At the CCSD(T)//ωB97X-D3(BJ) level, the electron-impact fragmentation of SiH2F2 gas into the cation SiHF2⁺ and the atomic anion H⁻ (remark: not checked against measurements) shows a thermochemical threshold energy at 0 K of 11.74 eV.
According to CCSD(T)//ωB97X-D3(BJ), AuS(g) + e⁻ → Au(g) + S⁻(g) (remark: not checked against measurements; includes a large, rough spin-orbit shift) has a thermochemical threshold energy at 0 K of 0.63 eV.
At the PBE0-D3(BJ)//ωB97X-D3(BJ) level, the gas-phase dissociative ionization e⁻ + CuCl(CNMe) → CuCl⁺ + CNMe + 2 e⁻ (CNMe: methyl isocyanide) (remark: not checked against measurements) shows a thermochemical threshold energy at 0 K of 12.26 eV.
At the PBE0-D3(BJ)//ωB97X-D3(BJ) level, the electron-impact fragmentation of RhClBr gas into the cation RhBr⁺ and the atomic anion Cl⁻ (remark: not checked against measurements) shows a thermochemical threshold energy at 0 K of 8.28 eV.
According to B2GP-PLYP-D3(BJ)//ωB97X-D3(BJ), the gas-phase ion-pair formation e⁻ + TiCp(NH2)3 → TiCp(NH2)2⁺ + NH2⁻ + e⁻ (remark: not checked against measurements) has a thermochemical threshold energy at 0 K of 8.72 eV.
According to ωB97M-V//ωB97X-D3(BJ), the gas-phase EI fragmentation TiOF + e⁻ → [TiO]⁺ + F + 2e⁻ (remark: not checked against measurements) has a thermochemical threshold energy at 0 K of 12.71 eV.
According to B2GP-PLYP-D3(BJ)//ωB97X-D3(BJ), dissociative electron attachment to gas-phase CF3CO producing CF3⁻ and CO (parent molecule: trifluoroacetyl radical) (remark: not checked against measurements) has a thermochemical threshold energy at 0 K of -1.42 eV.
According to ωB97M-V//ωB97X-D3(BJ), the gas-phase dissociative electron attachment e⁻ + SiMe3(acac) → SiMe2(acac)⁻ (rearranged) + CH3 (acac: acetylacetonato) (remark: not checked against measurements) has a thermochemical threshold energy at 0 K of 1.85 eV.